Zn2BeTe3 [Cmc21] | an optimally tuned hybrid (PBE-based) | tuned share of exact exchange at short range 35.0 % | spread of the Wannier function that it's tuned on 3.22 Å²
FeRh15O24 [R3, no. 146] | r²SCAN+U | energy of formation -1.02 eV/atom
Ti4GeV2O15 [C2/c] | r²SCAN+U | energy of formation -2.76 eV/atom
ZrTaSiBO8 [I-4m2] | r²SCAN | density 6.15 g/cm³ | energy above competing phases 89 meV/atom | cohesive energy 7.02 eV/atom
ZnGa2GeN4 [Pmc21] | r²SCAN | lattice thermal conductivity in its best direction at 300 K by the Boltzmann equation in r2SCAN 74.23 W/(m K)
RuOsIr4Zn2Ga4Ge4 [Pnn2], temperature: 300 | HSE06 | share of the heat-carrying phonons' scattering that is by four-phonon collisions at 300 K by the Boltzmann equation in HSE06 9.0 % | free path beyond which half of the heat is carried at 300 K by the Boltzmann equation in HSE06 30.2 nm
RbK2CoV2O8 [C2/m, no. 12] | r²SCAN+rVV10 (remark: the magnetic order is undecided) | largest atomic moment 2.93 μB | magnetisation 0.23 T | lead of parallel spins over the best other order 1 meV per magnetic atom
KNiO2 [C2/m, no. 12] | r²SCAN+U | energy of formation -1.21 eV/atom
Rb3K3BaHfNb6O21 [P1] | r²SCAN | bulk modulus 120 GPa
Ti3N2 [Pnma] | r²SCAN, from the optical spectrum | plasma energy of the free electrons 2.87 eV
Sc4MgB4N3 [P-3m1, no. 164], spin-orbit: if heavy | r²SCAN | phonon-limited resistivity at 300 K along the best direction in r2SCAN, with any correction for spin-orbit coupling 22.29 μΩ cm | ratio of the highest to the lowest resistivity by direction in r2SCAN, with any correction for spin-orbit coupling 1.72 | phonon-limited resistivity at 77 K by Ziman's formula in r2SCAN, with any correction for spin-orbit coupling 0.80 μΩ cm | rise of the phonon-limited resistivity with temperature at 300 K 0.553 % per K | Drude lifetime of the electrons at 300 K in r2SCAN, with any correction for spin-orbit coupling 19.9 fs | plasma energy in r2SCAN, with any correction for spin-orbit coupling 3.08 eV
La8LuAgSi6O26 [P3, no. 143] | HSE06 | calculated band gap 5.66 eV
TlBaLaSc2Se2S4 [P-1, no. 2], (10-1) face | r²SCAN | surface energy 0.36 J/m2
CrB-type ScGa | r²SCAN | energy of formation -0.68 eV/atom
Rb12Ag3O5 [P-3m1, no. 164] | r²SCAN+rVV10 | density 4.46 g/cm³ | cohesive energy 2.48 eV/atom | states at Fermi level 0.109 per eV per atom
Ag2Pd3O9 [Cmmm] | r²SCAN | density 6.61 g/cm³ | energy above competing phases 151 meV/atom | cohesive energy 3.34 eV/atom | states at Fermi level 0.34 per eV per atom
TiSi39C40 [Pm], gap: HSE06, wavelength: 589, thickness: 500 | r²SCAN with independent particles and HSE06's gap | spread of the onset of absorption between polarisations 0.18 eV | absorption coefficient at 589 nm 0.00 per μm | limiting solar efficiency of a film 500 nm thick 1.0 % | electronic permittivity by independent particles 6.49 | Abbe number 25.5
Bi2GeO5 [Cmc21, no. 36], (310) face | PBEsol | ionization energy 6.24 eV
AgBi4Te2 [P-3m1, no. 164] | r²SCAN+rVV10 | volume 32.7 Å³/atom
Hg2CdZnSeS3 [P21, no. 4] | r²SCAN+rVV10 | energy of formation -0.52 eV/atom
HfTiNb4O8N4 [C2/m, no. 12], (110) face | r²SCAN | surface energy 0.92 J/m2
Cu8Al2Si [C2/m], (112) surface | r²SCAN | surface energy 1.34 J/m2
ZnCo2Se4 [Fd-3m, no. 227] | r²SCAN+rVV10 | shear modulus 50 GPa | Young's modulus 128 GPa
CaCu2O3 [Pmmn, no. 59] | r²SCAN+U+rVV10, with HSE06's ε∞ | highest vibration at Γ, with the longitudinal shift 689 cm⁻¹ | total width of the hyperbolic ranges 339 cm⁻¹
Fe3Rh [Fm-3m, no. 225], (100) face | r²SCAN | surface energy 2.64 J/m2
Cs2MgTe2 [Ibam] | r²SCAN+rVV10 | volume 44.2 Å³/atom
CuCo2Te4 [Fd-3m, no. 227], spin-orbit: if heavy | the Boltzmann equation for a metal (on r²SCAN's electron-phonon coupling, with PBEsol's spin-orbit correction) | phonon-limited resistivity at 300 K in r2SCAN, with any correction for spin-orbit coupling 52.07 μΩ cm | phonon-limited resistivity at 300 K along the best direction in r2SCAN, with any correction for spin-orbit coupling 52.07 μΩ cm | ratio of the highest to the lowest resistivity by direction in r2SCAN, with any correction for spin-orbit coupling 1.00 | mean free path of electrons at 300 K in r2SCAN, with any correction for spin-orbit coupling 5.8 nm | Drude lifetime of the electrons at 300 K 13.0 fs | resistivity at 300 K of a square wire 8 nm wide in r2SCAN, with any correction for spin-orbit coupling 84.9 μΩ cm
YAuTe2 [P3m1, no. 156], temperature: 900, bands: hse06, carriers: holes, doping: 19 | perturbation theory (r²SCAN) | electronic permittivity, as AMSET was given it 12.9
Hf2BTe [P63/mmc, no. 194] | r²SCAN | energy of formation -0.86 eV/atom
Sc3Zr5N8 [R-3m, no. 166] | r²SCAN | volume 11.8 Å³/atom
LiCu2TaS4 [P-42m, no. 111] | HSE06 | energy of formation -0.94 eV/atom
Tl2SrSb4Si4O20 [P-31m], (0001) surface | r²SCAN+rVV10 | surface energy 0.10 J/m2